At the r2SCAN-D4//ωB97X-D3(BJ) level, the protolysis reaction InCl3(g) + (CH3)2NNH2(g) → In(CH3N(CH3)NH)Cl2(g) + HCl(g) shows a reaction enthalpy at 298 K of 72.0 kJ/mol.

At the PW6B95-D3(BJ)//ωB97X-D3(BJ) level, the gas-phase ligand-exchange reaction InHCl2 + SiH4 → InH2Cl + SiH3Cl (remark: not checked against measurements) shows a reaction enthalpy at 298 K of 22.3 kJ/mol.

At the ωB97M-V//ωB97X-D3(BJ) level, the gas-phase protolysis Ta((CH3)3CN)(N(CH3)2)3 + HI → Ta((CH3)3CN)(N(CH3)2)2I + HN(CH3)2 (remark: this method missed its lab check on transition metals' reaction enthalpies) shows a reaction enthalpy at 298 K of -85.7 kJ/mol, a Gibbs energy of reaction at 100 °C and 1 bar of -96.0 kJ/mol, a Gibbs energy of reaction at 200 °C and 1 bar of -98.6 kJ/mol, a Gibbs energy of reaction at 300 °C and 1 bar of -101.1 kJ/mol and a Gibbs energy of reaction at 400 °C and 1 bar of -103.3 kJ/mol.

At the ωB97M-V//ωB97X-D3(BJ) level, the protolytic elimination of HCl from WCl5F + HF to form WCl4F2 in the gas phase (remark: this method missed its lab check on transition metals' reaction enthalpies) shows a reaction enthalpy at 298 K of -40.2 kJ/mol, a Gibbs energy of reaction at 100 °C and 1 bar of -39.1 kJ/mol, a Gibbs energy of reaction at 200 °C and 1 bar of -38.9 kJ/mol, a Gibbs energy of reaction at 300 °C and 1 bar of -38.7 kJ/mol and a Gibbs energy of reaction at 400 °C and 1 bar of -38.4 kJ/mol.

At the PBE0-D3(BJ)//ωB97X-D3(BJ) level, the protolytic elimination of HBr from BBr2F + HF to form BBrF2 in the gas phase shows a reaction enthalpy at 298 K of -71.5 kJ/mol.

According to CCSD(T)//ωB97X-D3(BJ), the gas-phase ligand-exchange reaction PtH3F3 + SiH4 → PtH4F2 + SiH3F (remark: not checked against measurements; a species has a lower, rearranged form; strong spin-orbit coupling is left out; a species is a high-lying triplet, not what would really form) has a reaction enthalpy at 298 K of -240.0 kJ/mol.

At the ωB97M-V//ωB97X-D3(BJ) level, the gas-phase ligand exchange Pt(CH3)2(cod) + SiH3N(CH3)2 → Pt(N(CH3)2)(CH3)(cod) + SiH3CH3 (cod: 1,5-cyclooctadiene) (remark: not checked against measurements) shows a reaction enthalpy at 298 K of 52.5 kJ/mol, a Gibbs energy of reaction at 100 °C and 1 bar of 63.7 kJ/mol, a Gibbs energy of reaction at 200 °C and 1 bar of 66.9 kJ/mol, a Gibbs energy of reaction at 300 °C and 1 bar of 70.1 kJ/mol and a Gibbs energy of reaction at 400 °C and 1 bar of 73.3 kJ/mol.

At the ωB97M-V//ωB97X-D3(BJ) level, the gas-phase silylation CuI + SiH2Cl2 → Cu(SiHCl2) + HI (remark: not checked against measurements) shows a reaction enthalpy at 298 K of 101.4 kJ/mol, a Gibbs energy of reaction at 100 °C and 1 bar of 100.0 kJ/mol, a Gibbs energy of reaction at 200 °C and 1 bar of 99.7 kJ/mol, a Gibbs energy of reaction at 300 °C and 1 bar of 99.4 kJ/mol and a Gibbs energy of reaction at 400 °C and 1 bar of 99.0 kJ/mol.